DFT results

Li2Sr6SbAsO12 (R-3), +1.6% biaxial strain in the (11-20) plane, other dimensions held
functional: r²SCAN+SOC
effective mass of electrons: 0.44 m₀

Sb2Si2O7 (Fd-3m)
functional: RPBE
effective mass of electrons: 0.39 m₀

BaAl2HfO6 (P4/mmm)
functional: DFT (PBEsol)
effective mass of electrons: 0.53 m₀

CaPbTi2O6 (P4/mmm)
functional: r2SCAN meta-GGA
remark: doubtful
effective mass of electrons: 0.68 m₀

ScInN2 (P4/mmm)
functional: DFT (PBEsol)
effective mass of electrons: 0.12 m₀

LiInO2 (lithium indium oxide) (R-3m)
functional: DFT (PBEsol)
effective mass of electrons: 0.31 m₀

Sr2HfPbO6 (I4/m)
functional: DFT-LDA
effective mass of electrons: 0.40 m₀

K2Sb4S7 (C2/c)
functional: MS2
effective mass of electrons: 0.67 m₀

InGa5Al2N8 (I-4m2)
functional: r2SCAN meta-GGA
effective mass of electrons: 0.20 m₀

La2ScAlO6 (P4/mmm)
functional: DFT (PBE)
effective mass of electrons: 0.66 m₀

hexagonal zinc selenide, +0.75% biaxial strain in the (0001) plane
functional: DFT-LDA
effective mass of electrons: 0.08 m₀
measured: unstrained ZnSe (zincblende, F-43m): electron mass 0.17 m_e (300 K, density-of-states)

Ge2SeTe, freestanding sheet, +2% biaxial strain in its plane
functional: rev-vdW-DF2
effective mass of electrons: 0.23 m₀

cubic silicon nitride, +1.5% biaxial strain in the (001) plane, other dimensions held
functional: r²SCAN+D3(BJ)
effective mass of electrons: 0.38 m₀
measured: Si3N4 (amorphous): electron mass 0.5 m_e (film, approximate value)

Na4FeO3 (Cc), +2% uniaxial strain along [001]
functional: r2SCAN meta-GGA
effective mass of electrons: 0.48 m₀

SnSi5C6 (P3m1)
functional: GFN1-xTB (tight binding)
effective mass of electrons: 0.83 m₀

chalcopyrite lithium thioindate
functional: SCAN
effective mass of electrons: 0.32 m₀

TaVO5 (P21/m), +4.5% shear strain between [100] and [010]
functional: DFT (PBEsol)
remark: doubtful
effective mass of electrons: 3.71 m₀

Ba4PbTi5O15 (P4/mmm)
functional: r2SCAN meta-GGA
effective mass of electrons: 0.67 m₀

Mg6SeSTe4 (C222)
functional: MS2
effective mass of electrons: 0.26 m₀

ZnTiO3 (zinc metatitanate) (C2/m)
functional: DFT (PBE)
effective mass of electrons: 1.45 m₀

Ga3AlP4 (Cm), +3% biaxial strain in the (001) plane
functional: MS2
effective mass of electrons: 0.29 m₀

scheelite-type sodium perrhenate, +3.6% biaxial strain in the (001) plane, other dimensions held
functional: DFT (PBEsol)
remark: doubtful
effective mass of electrons: 3.68 m₀

Ge3Si3N8 (Pm), +1.5% biaxial strain in the (001) plane, other dimensions held
functional: DFT (PBEsol)
effective mass of electrons: 0.34 m₀

Te2V2O9 (Fdd2)
functional: DFT (PBE)
effective mass of electrons: 8.69 m₀